Calculated properties

Within r2SCAN, near-interfacial V_O defect with one H atom added, a-HfO2 on a-SiO2 (2.0 Å deep in a-HfO2, measured from interface 1) (remark: one site in one model; shallow levels aren't counted; the passivant doesn't stay bonded at the defect; a nearby site is lower; a lower state of another sort isn't counted; includes a wider rearrangement of the stack) is found to have a stable charge with the Fermi level at the VBM of amorphous HfO2 of 3 e and a stable charge with the Fermi level at the CBM of amorphous HfO2 of -3 e.

Within HSE06, O vacancy with 2 added F atoms near the amorphous Al2O3/amorphous SiO2 interface (1.7 Å deep in a-SiO2, measured from interface 1) (remark: one site in one model; includes a wider rearrangement of the stack; not checked against measurements) is found to have a passivation reaction energy (negative if exothermic) exchanging atoms with F2 molecules (Fermi level at mid-gap of amorphous Al2O3) of -9.16 eV and a passivation reaction energy (negative if exothermic) from 2 HF, releasing H2 (Fermi level at mid-gap of amorphous Al2O3) of -3.35 eV.

Within r2SCAN, a Si dopant on an Y site paired with an interstitial H atom in cubic yttrium oxide (charge 0, C3 symmetry, local vibrational mode: the 3rd highest of 4, 2-fold degenerate) (remark: the structure may be metastable in r2SCAN) is found to have a share of the mode's kinetic energy (on the defect's Si) of 0.44, a share of the mode's kinetic energy (on an O 1.68 Å from the defect's Si, the highest in share of 3 such) of 0.17, a share of the mode's kinetic energy (on an O 1.68 Å from the defect's Si, the 2nd highest in share of 3 such) of 0.16 and a share of the mode's kinetic energy (on an O 1.68 Å from the defect's Si, the 3rd highest in share of 3 such) of 0.16.

Within HSE06, Cd on Sn's site in rutile SnO2 (space group P42/mnm) (charge 0, spin 1, about D2h symmetry, nucleus: Sn with 6 O at 2.05 to 2.07 Å, 2.05 Å from the atom with the most spin, mean of 8 alike) is found to have a net spin on the atom (in its Voronoi cell) of -0.002 electrons, a net s spin on the atom (in its PAW sphere) of -0.004 electrons, a net p spin on the atom (in its PAW sphere) of -0.002 electrons, a net d spin on the atom (in its PAW sphere) of 0.004 electrons and a net f spin on the atom (in its PAW sphere) of 0.001 electrons.

a single Mn atom adsorbed on the H-passivated Si(100)-2×1 surface with one H per dimer atom (with any surface reaction taken into account) was studied in r²SCAN+rVV10 (remark: this method missed its lab check; an atom lies within the surface; it reacts with the surface, and a lower structure may well be missing), where its binding energy against the free atom (positive if bound) equals 1.76 eV.

Within r²SCAN+rVV10, a gain peak (mostly the rock of CH3 bonded to N; the highest in wavenumber of 3 such) in the infrared difference spectrum (after less before, reacting groups only, field normal to the surface, 20 cm-1 line width) of the step Si-H* + Hf(NMe2)4 → Si-Hf(NMe2)3* + HNMe2 on 4H-SiC(0001):H (1 H per top Si) (1.0 nm² per periodic cell) (remark: not checked against measurements; the product may have lower forms) is found to have an infrared intensity gained (per cell, as that of one line of the same height) of 5.7 km/mol.

An N atom (bonded to 3 Ga at 1.90 to 1.92 Å and 1 Hf at 2.61 Å; 0.0 Å from the defect's centre; 0.9 Å into the GaN from the interface at the N face (000-1) of GaN) at an N dangling bond (backed by three Ga) (charge -1; 0.9 Å into the GaN from the interface at the N face (000-1) of GaN) in a stack of HfO2-on-GaN heterostructure with (0001) substrate orientation was studied in r²SCAN ΔSCF on HSE06 geometries (remark: atoms' shifts narrowly missed their lab check; one small model of the interface), where its core-level N 1s binding-energy shift (relative to the same atom without the defect) equals -1.85 eV.

One triplet O2 molecule in a-SiO_x with x = 1.5 (simulation cell: Si44O66) (most stable site in a single supercell, center 2.99 Å from the nearest unperturbed host atom, shortest guest–host distance d(O–O) = 2.93 Å) was studied in r²SCAN on r²SCAN+rVV10 geometries (remark: not checked against measurements; the glass is a bond-switching model; the search can miss sites where the gas takes an electron or reacts), where its solution energy (from the free gas, negative if bound) equals -0.10 eV.

An ordered monolayer of the amine C4H11N (R-NH2 → RNH2*, R = butyl) on bare rutile GeO2(110) (coverage 4.2 molecules nm⁻², 3 per surface cell) was studied in rev-vdW-DF2 (remark: this kind of calculation missed its lab check; sensitive to the slab's thickness; such tilts were far too large; not every molecule is bonded to the surface), where its mean tilt of the tails from the surface normal equals 46 degrees.

a Ge dangling bond (backed by two Ge and one Si) with N in place of the Ge near the interface of SiO2 on relaxed Si0.25Ge0.75(001) (within Si0.25Ge0.75, 0.5 Å from interface no. 2) was studied in HISS (remark: one site in one model; one charge is only metastable; the same calculation in HSE06 missed its lab check), where its transition level above valence band of Si0.25Ge0.75 (0/-1) equals 1.27 eV and its transition level above valence band of Si0.25Ge0.75 (-1/-2) equals 1.24 eV.

CO* on Al/Ir-terminated IrAl(110) precovered with 6.8 Al(CH3)/nm² (slab cell with a surface area of 1.02 nm²) was studied in optB88-vdW//rev-vdW-DF2 (remark: the same calculation in rev-vdW-DF2 missed its lab check on clean surfaces), where its adsorption energy (negative if bound) equals -0.54 eV and its change in adsorption energy from the clean surface (positive if weaker) equals 1.57 eV.

A Re dopant on a Si site in zircon-type ZrSiO4 (chemical potentials referenced to the elemental phases) was studied in HSE06 (remark: a hybrid suits this metal reservoir poorly; not checked against measurements), where its formation energy with Fermi level at valence band top (charge -1) equals 12.78 eV and its formation energy with Fermi level at valence band top (charge -3) equals 24.04 eV.

Within HSE06+D3(BJ), a vacancy on a Mo site near the interface of amorphous HfO2 on monolayer MoS2 (3.1 Å from interface 2 on the monolayer MoS2 side, 6-fold S-coordinated site) (remark: one site in one model; the carrier is trapped on other atoms nearby) is found to have a net spin moment (charge state 0) of 2 μB, a shortest distance across the vacancy, S-S (charge state 0) of 2.06 Å and a largest Hirshfeld spin of one atom, on Mo (charge state 0) of 0.57 μB.

The band of the antisymmetric C-H stretch of CH3 bonded to N (3 modes per cell) at the reacting site after the step O-H* + Hf(NMe2)4 → O-Hf(NMe2)3* + HNMe2 on hydroxylated MgO(111), with 13.1 bridging OH per nm² (0.9 nm² cell) was studied in PBEsol (remark: not checked against measurements; the product may have lower forms), where its infrared intensity (per cell, field normal to the surface) equals 5.3 km/mol.

Within PBEsol on HSE06 geometries, a Hf dopant on an Al site paired with an Al monovacancy in corundum (alumina) (charge -1, spin 1/2, about C1 symmetry, nucleus: Hf with 6 O at 1.89 to 2.23 Å, part of the defect, 7.06 Å from the atom with the most spin) (remark: the isotropic part lacks core polarization) is found to have an isotropic ¹⁷⁷Hf hyperfine coupling a of -0.26 MHz and an axial ¹⁷⁷Hf hyperfine coupling b (A∥ = a + 2b) of 0.17 MHz.

Within a mean-field microkinetic model on optB88-vdW//rev-vdW-DF2 (worse than guessing on published processes), thermal ALD of TiSi2 on Si/Ti-terminated C54-TiSi2(131) (axes a < b < c) from TiCpCl3, then Si2H6 (doses: 10 Pa for 2 s then 100 Pa for 10 s, with 5 s purges) (remark: this model missed its lab check; the model has no sink for the precursor's carbon, so any that stays limits growth; saturation is unsure, as dense layers rebuild the surface; no growth of TiSi2, with solid SiC favoured; that may be false, as this functional puts deposition too far uphill) is found to have a net Si growth per cycle (100 °C) of 0.00 atoms/nm², a net Ti growth per cycle (100 °C) of 0.00 atoms/nm², a net Si growth per cycle (200 °C) of 0.00 atoms/nm², a net Ti growth per cycle (200 °C) of 0.00 atoms/nm², a net Si growth per cycle (300 °C) of 0.00 atoms/nm² and a net Ti growth per cycle (300 °C) of 0.00 atoms/nm².

ZnEt2 adsorbed on bare tetragonal SrTiO3(001), TiO2-ended (coverage 0.83 per nm², reacted: split into ZnC2H5 (on O) and C2H5 (on Ti), 1 Zn-C bond opened) was studied in ωB97M-V//r²SCAN+rVV10 (remark: not checked against measurements; the real surface's reconstruction is left out; other products may be lower), where its reactive adsorption energy from the gas (negative if exothermic) equals -1.88 eV.

Within r2SCAN, ruthenium dioxide (space group P42/mnm, #136) (rutile-type structure, shear on (010) along [001], other stresses relaxed) (remark: this method missed its lab check; run without spin, though a magnetic state lies lower at the highest stress; in r2SCAN an instability sets in before the peak; the crystal gives way abruptly) is found to have an ideal shear strength (first peak of the true stress) of 28.7 GPa.

Within r2SCAN, oxygen vacancy in amorphous In–Sn–Zn–O (In:Sn:Zn = 4:1:1) (remark: a learned potential made the glass; probably too shallow; leaves out levels buried in the valence band; some of its traps are shallow in r2SCAN, and may ionise in a larger cell) is found to have a standard deviation over sites of the filled Kohn-Sham defect level (charge 0) of 0.30 eV.

Within r²SCAN on PBEsol geometries, a random distribution of F on the Co sublattice of cobalt disilicide (space group Fm-3m, #225) (Co-site fraction 17%, overall site fraction 5.8/100) (remark: many defects may have changed form on relaxing; not fully relaxed) is found to have a density of states at the Fermi level of 0.21 states/(eV atom).

Within HSE06 on r²SCAN+rVV10 geometries, an unsupported (001) nanosheet comprising 2 cationic layers of orthorhombic Pca21-HfO2 (P ∥ c, 2 H2O(ads) per face, 26 Å² cell) (remark: this method missed its lab check; it may have no barrier to the lower form; sensitive to the arrangement of H; only metastable; the k-mesh can miss a band edge) is found to have an ionisation energy (from the bulk band edge, polarization's positive face) of 6.18 eV and an ionisation energy (from the bulk band edge, polarization's negative face) of 6.62 eV.

the gas-phase silylation CoCl2 + Si2H6 → Co(SiH3)Cl + SiH3Cl was studied in transition-state theory with Eckart tunneling on ωB97M-V//ωB97X-D3(BJ) (remark: not checked against measurements), where its log10 of the rate constant in cm³ molecule⁻¹ s⁻¹ (100 °C, high-pressure limit) equals -25.1, its log10 of the rate constant in cm³ molecule⁻¹ s⁻¹ (200 °C, high-pressure limit) equals -22.6, its log10 of the rate constant in cm³ molecule⁻¹ s⁻¹ (300 °C, high-pressure limit) equals -21.0 and its log10 of the rate constant in cm³ molecule⁻¹ s⁻¹ (400 °C, high-pressure limit) equals -19.8.

Within r2SCAN, vacancy-mediated Ta diffusion in molybdenum monocarbide (space group P-6m2, #187) (Mo-site substitutional–vacancy pair, vacancy also on the Mo site) is found to have a Bader charge of Ta (at the transition state) of 1.89 e, a magnetic moment of Ta (at the transition state) of 0 μB, a relaxation volume (at the transition state) of 2.5 Å³, a shortest Ta-C distance (at the transition state) of 2.19 Å and a shortest Ta-Mo distance (at the transition state) of 2.83 Å.

Within ωB97M-V/SMD//B3LYP-D4 with no outer waters and a literature proton hydration energy, the aqueous [WO2F4]²⁻/³⁻ couple (remark: this method missed its lab check; the method's mean absolute error on like measurements is 0.49 V) is found to have a standard reduction potential vs SHE of -1.89 V.

the reaction TaF5* → TaF4* + F* on Al-terminated Al3Ta(110) precovered with 3.6 CH3CH(CH2)CH3 per nm² (1.4 nm² cell) was studied in rev-vdW-DF2 (remark: the layer rearranges into a higher form than its reference, and a lower one may exist), where its Ta-F distance in the transition state (breaking bond) equals 2.40 Å, its magnitude of the transition state's imaginary frequency (rigid slab) equals 61 cm-1, its net Bader charge on the adsorbate in the transition state equals -1.94 e and its zero-point correction to the forward barrier equals -0.02 eV.

The ligand transfer F* + SiCl(CH3)3 → Cl* + SiF(CH3)3, which hands Cl to a top Si atom (originally bonded to 3 O and 1 F) on non-crystalline SiO2 with 4.1 F atoms per square nanometre (1.45 nm² slab cell) was studied in transition-state theory on ωB97M-V//r²SCAN+rVV10 (remark: r2SCAN+rVV10 missed its lab check on barriers; one patch of a glass that a learned potential made; the surface is metastable, as it has a lower form), where its log10 of the rate of crossing the barrier in s⁻¹ (from the gas at 1 Torr, per free site, 150 °C) equals -16.4, its log10 of the rate of crossing the barrier in s⁻¹ (from the gas at 1 Torr, per free site, 250 °C) equals -13.2, its log10 of the rate of crossing the barrier in s⁻¹ (from the gas at 1 Torr, per free site, 350 °C) equals -11.0, its log10 of the rate constant of crossing the barrier in s⁻¹ (from the adsorbed state, 150 °C) equals -9.4, its log10 of the rate constant of crossing the barrier in s⁻¹ (from the adsorbed state, 250 °C) equals -5.5 and its log10 of the rate constant of crossing the barrier in s⁻¹ (from the adsorbed state, 350 °C) equals -2.8.

Y/V-codoped Hf0.5Zr0.5O2 in the antipolar Pbca phase, 9.38 cation% Y and 9.38 cation% V (σ = 0, single SQS configuration, Hf13Zr13Y3V3O64) was studied in r²SCAN+rVV10, where its effective coordination number of Y equals 6.8, its mean bond length of Y equals 2.262 Å, its effective coordination number of Hf equals 6.8, its mean bond length of Hf equals 2.131 Å, its effective coordination number of Zr equals 6.7 and its mean bond length of Zr equals 2.143 Å.

Within r2SCAN, a C dopant on an O site paired with an interstitial H atom in beta-gallium oxide (O site with Ga coordination number 3 and average bond distance 1.91 Å, supercell moment 1 μB for charge +2, 0 μB for charge +1, metastable atomic arrangement for charge +1) (remark: it has rearranged away from the named sites; one charge is never the lowest (negative U); the host also self-traps holes; such barriers missed their lab check, and real ones can be far lower) is found to have a classical capture barrier from the configuration-coordinate curves (hole capture at charge +1) of 0.01 eV and a Marcus capture barrier (hole capture at charge +1) of 0.03 eV.

Within PBEsol, the fcc Rh Σ3(111)[1-10] symmetric tilt GB (coherent twin) with Ta solute (1.33 solutes per nm² of boundary) (remark: the same calculation in r2SCAN missed its lab check) is found to have a segregation energy from its most stable site in bulk Rh (negative if bound) (most stable site) of -0.08 eV.

The reaction Zr(C2H5)3* + F* + C2H6(g) → Zr(C2H5)4* + HF(g) at a top Zr atom (originally bonded to 6 F) on (-111) face of β-ZrF4 (1.80 nm² slab cell) was studied in ωB97M-V//r²SCAN+rVV10 (remark: not checked against measurements), where its reaction energy of the ligand's uptake equals 2.84 eV.

The recoil ejection of SiO from the surface of Si0.5Ge0.5(100)-(2×1), with one H on each dimer atom, then modified (added O: 13.1 per nm²) (kick along the outward normal to the group SiO as a whole with ligands that it shared with its neighbours, which has 3 Si-O and 1 O-Si bonds to the surface and whose Si lies 4.83 Å below the highest atom, 1.22 nm² cell at 0 K) was studied in r²SCAN molecular dynamics (remark: not checked against measurements), where its outward kinetic energy left to the SiO once it has escaped (estimated after a recoil of 22.4 eV) equals 0.32 eV.

Within HSE06 on r²SCAN geometries, an O atom (bonded to 4 In; 3.15 Å from the defect) at interstitial H (charge -1; as H on metal; nearest metals In at 1.7 Å, In at 3.1 Å, In at 3.1 Å, In at 3.2 Å and In at 3.5 Å) in am-In2O3 (remark: such values missed their lab check; a learned potential made the glass; usually not the lowest form at this charge; includes a lasting rearrangement of the glass) is found to have a quadrupole coupling C_Q of ¹⁷O of -1.74 MHz.